Within SCAN, Fe4RuSi7 (space group I4/mmm) (close pair) is found to have a density of states within about 0.4 eV of the Fermi energy of 0.325 states/eV per atom. Within r2SCAN, a Si-on-Co substitution (12-fold site) in γ′-Co4N (1 in 28) is found to have a density of states within about 0.4 eV of the Fermi energy of 0.794 states/eV per atom, an electron spin polarization in an energy window around EF of -74.24 %, a total spin magnetic moment of the cell of 43.44 μB and a largest atomic spin magnetic moment of 2.100 μB. A neutral native Ti interstitial in Ti2N (space group P-3m1) (27-atom cell) was studied in r²SCAN-L, where its density of states within about 0.4 eV of the Fermi energy equals 0.752 states/eV per atom. Zn substituting for Cu in ZrRh2Cu (space group P4/mmm) (1 in 8) was studied in r2SCAN (remark: doubtful), where its density of states within about 0.4 eV of the Fermi energy equals 0.717 states/eV per atom.